Crystal & Functional & Remark & Transition-state energy relative to the adsorbed reactant [eV] \\
\hline
elementary step CH3CHCH* → CH3CCH* + H* at the Al/Rh-terminated (110) surface of RhAl & RPBE//rev-vdW-DF2 & - & 0.75 \\
elementary step Ti(NH2)F3* → Ti(NH)F3* + H* at the N/Ti-terminated (100) surface of TiN & optB88-vdW//rev-vdW-DF2 & the same calculation in rev-vdW-DF2 missed its lab check & 1.44 \\